Simulation summary

- MoTiCN (P3m1, No. 156): HSE06 theoretical energy gap 0.00 eV
- SnMg2O4 (Pbam, No. 55), (100) face, 7.8 Å thick film: revTPSS (remark: doubtful: it includes the strain energy of another functional's geometry) surface formation energy 1.64 J/m²